Calculated properties

DFT (r2SCAN) predicts that W diffusion along the Σ5 (001) twist grain boundary in bcc Mo (remark: this method missed its lab check) has a vacancy-mediated migration barrier of substitutional W on Mo sites along [310], as an W–vacancy pair of 1.12 eV, a vacancy-mediated migration barrier of substitutional W on Mo sites along [-130], as an W–vacancy pair of 1.12 eV, a barrier to tungsten migration by an interstitial or interstitialcy mechanism along [310] of 1.43 eV and a barrier to tungsten migration by an interstitial or interstitialcy mechanism along [-130] of 1.43 eV.